Within SevenNet-l3i5 (machine-learned potential), HfZrCoNi₃Si₄ (#3) is found to have a speed of sound (shear waves, polycrystal) of 2.731 km/s and a Debye temperature from elastic constants of 383.3 K.
Within rev-vdW-DF2, a free-standing 2D crystal of Sc₂Ge₂S₅ (#164) (1 layer) is found to have a cleavage energy of 0.29 J/m^2.
The (100) surface of AgCoGaO3 (Pmn21) (6.0 Å film) was studied in r2SCAN+rVV10 (remark: doubtful), where its vacuum work function equals 4.27 eV.
Within PBE+D3, BaSrHgBi2 (Ima2) is found to have an atomic volume of 38.6 Å³/atom.